DFT results

crystal	case	functional	remark	result
β-Si$_{3}$N$_{4}$(0001) terminated with 6.0 Cl/nm² and 6.0 NH/nm²	reaction Cl* + SiMe3(NMe2) → NMe2* + SiMe3Cl (SiMe3(NMe2) = (dimethylamino)trimethylsilane), 1.50 nm² supercell, gas pressure 10 Pa	transition-state theory on optB88-vdW//r²SCAN+rVV10	r2SCAN+rVV10 missed its lab check on sticking probabilities; the saddle covers only part of the step	common logarithm of the net per-site reaction rate in s⁻¹ at 150 °C, competition from other reactions ignored -41.2; common logarithm of the net per-site reaction rate in s⁻¹ at 250 °C, competition from other reactions ignored -34.1; common logarithm of the net per-site reaction rate in s⁻¹ at 350 °C, competition from other reactions ignored -29.4; common logarithm of the net per-site reaction rate in s⁻¹ at 450 °C, competition from other reactions ignored -25.9
chlorinated monoclinic HfO2(-111), with 2.3 terminal Cl and 6.9 bridging Cl per nm²	reaction Cl* + BuSH → SBu* + HCl (BuSH = butanethiol), 1.31 nm² cell, gas at 10 Pa	transition-state theory on r²SCAN+rVV10	this method missed its lab check on sticking probabilities; includes the strain of a crowded layer	common logarithm of the net per-site reaction rate in s⁻¹ at 150 °C, competition from other reactions ignored -16.2; common logarithm of the net per-site reaction rate in s⁻¹ at 250 °C, competition from other reactions ignored -13.5; common logarithm of the net per-site reaction rate in s⁻¹ at 350 °C, competition from other reactions ignored -11.6; common logarithm of the net per-site reaction rate in s⁻¹ at 450 °C, competition from other reactions ignored -10.2
amorphous SiO$_{2}$ with 4.1 OH per 100 Å² of surface	reaction O-H* + TiCl4 → O-TiCl3* + HCl at a full inhibitor layer of bis(dimethylamino)dimethylsilane (bound by SiMe2(NMe2)2 + H* → SiC4H12N* + C2H7N; 2.1 per nm²), 1.45 nm² supercell, gas pressure 10 Pa	transition-state theory on optB88-vdW//r²SCAN+rVV10	not checked against measurements; one patch of a glass that a learned potential made; the slab has a lower form; with estimated vibrations	common logarithm of the net per-site reaction rate in s⁻¹ at 150 °C, competition from other reactions ignored 0.9; common logarithm of the net per-site reaction rate in s⁻¹ at 250 °C, competition from other reactions ignored 0.7; common logarithm of the net per-site reaction rate in s⁻¹ at 350 °C, competition from other reactions ignored 0.5
pristine W(110)	reaction C2H3O2* + H2 → AcOH + H* at a full inhibitor layer of acetic acid (bound by AcOH → C2H3O2* + ½ H2; 7.4 per nm²), 1.48 nm² supercell, gas pressure 10 Pa	transition-state theory on rev-vdW-DF2//r²SCAN+rVV10	r2SCAN+rVV10 missed its lab check on layers' densities and losses; the loss may only thin the layer	common logarithm of the net per-site reaction rate in s⁻¹ at 150 °C, competition from other reactions ignored -17.7; common logarithm of the net per-site reaction rate in s⁻¹ at 250 °C, competition from other reactions ignored -13.7; common logarithm of the net per-site reaction rate in s⁻¹ at 350 °C, competition from other reactions ignored -11.0; common logarithm of the net per-site reaction rate in s⁻¹ at 450 °C, competition from other reactions ignored -9.0
amorphous Al$_{2}$O$_{3}$ with 7.2 OH per 100 Å² of surface	reaction OH* + Hacac → acac* + H2O (Hacac = acetylacetone (enol)), 1.11 nm² supercell, gas pressure 10 Pa	transition-state theory on rev-vdW-DF2//r²SCAN+rVV10	this method missed its lab check on sticking probabilities; one patch of a glass that a learned potential made; other bonds change too; the slab has a lower form	common logarithm of the net per-site reaction rate in s⁻¹ at 150 °C, competition from other reactions ignored 3.3; common logarithm of the net per-site reaction rate in s⁻¹ at 250 °C, competition from other reactions ignored 3.0; common logarithm of the net per-site reaction rate in s⁻¹ at 350 °C, competition from other reactions ignored 2.6; common logarithm of the net per-site reaction rate in s⁻¹ at 450 °C, competition from other reactions ignored 2.2
pristine Ru(0001)	reaction HfCp2Cl2 → C10H9Cl2Hf* + H* (by C-H scission; HfCp2Cl2 = dichlorobis(cyclopentadienyl)hafnium) at a full inhibitor layer of acetylacetone (enol) (bound by Hacac → C5H7O2* + ½ H2; 2.5 per nm²), 1.57 nm² supercell, gas pressure 10 Pa	transition-state theory on rev-vdW-DF2//r²SCAN+rVV10	not checked against measurements; an unconfirmed saddle; assumes that the H is carried off; the inhibitors move aside, over an unknown barrier; with estimated vibrations	common logarithm of the net per-site reaction rate in s⁻¹ at 150 °C, competition from other reactions ignored -11.3; common logarithm of the net per-site reaction rate in s⁻¹ at 250 °C, competition from other reactions ignored -9.5; common logarithm of the net per-site reaction rate in s⁻¹ at 350 °C, competition from other reactions ignored -8.2
bare TiN(100)	reaction RuO4 → RuO3* + O* at a full inhibitor layer of 1,2,4-triazole (bound by triazole → C2H2N3* + ½ H2; 5.6 per nm²), less one molecule per cell,, 1.78 nm² cell, gas at 10 Pa	transition-state theory on rev-vdW-DF2//r²SCAN+rVV10	not checked against measurements; from a constrained structure, not a true saddle; the product can fall back, so it assumes a further step that takes 1 s; with estimated vibrations	common logarithm of the net per-site reaction rate in s⁻¹ at 150 °C, competition from other reactions ignored -5.1; common logarithm of the net per-site reaction rate in s⁻¹ at 250 °C, competition from other reactions ignored -3.9; common logarithm of the net per-site reaction rate in s⁻¹ at 350 °C, competition from other reactions ignored -3.2